First-principles data

a-InGaZnO4 at a low density of 4.75 g/cm³, H atom (neighbours Ga at 1.63 Å (which has 3 O), In at 2.25 Å (5 O); nearest O at 2.64 and 2.67 Å) at an O vacancy holding one H (charge +1; as H on metal; the missing O was bonded to 2 Ga and 1 Zn; nearest metals Zn at 2.0 Å, Ga at 2.5 Å, Ga at 3.3 Å, In at 3.6 Å and In at 3.7 Å) by r²SCAN (remark: such values missed their lab check, which had only other elements; a learned potential made the glass; includes a lasting rearrangement of the glass) => NQCC C_Q for ²H 0.053 MHz, quadrupolar asymmetry parameter η_Q 0.35